Computed values

Within RPA@r2SCAN, tetragonal Mg2NF (space group I41/amd, #141) is found to have a heat of formation of -2.01 eV/atom.
C6H6BIO2 (space group P-1) was studied in r²SCAN (remark: doubtful), where its directional harmonic mean hole mass ⟨1/m_h*⟩⁻¹ equals 4.329 m0.
orthorhombic Ti5C4N (space group Immm, #71) (biaxially strained by +0.75% in the (010) plane) was studied in r²SCAN, where its longest N–neighbour distance in the first coordination sphere equals 2.187 Å and its ε_⊥ (normal to the (010) plane) equals -0.333 %.
PbGe3SSe3 (space group Cm) was studied in HSE, where its shortest Se–neighbor distance in the first coordination shell equals 2.560 Å and its longest Se–neighbour distance in the first coordination sphere equals 3.430 Å.
tetragonal Zn5CrNi2O8 (space group P4/mmm, #123) was studied in GGA-PBEsol, where its electronic DOS in a window of about ±0.4 eV centered on the Fermi energy equals 0.234 states/eV per atom, its electron spin polarization in an energy window around E_F equals -43.15 % and its largest on-site spin moment equals 2.786 Bohr magnetons.
orthorhombic Mn5Co6Si (space group Immm, #71) was studied in BEEF-vdW, where its total magnetic moment per atom equals 1.75 Bohr magnetons per atom.
trigonal Fe7SnAl4 (space group P-3m1, #164) was studied in OFR2 (remark: doubtful: it includes the strain energy of another functional's geometry), where its heat of formation equals -0.14 eV/atom.
Within LDA, Ta4IrZn3 (space group Pmmm) is found to have an electronic DOS in a window of about ±0.2 eV centered on the Fermi energy of 0.523 states/eV per atom.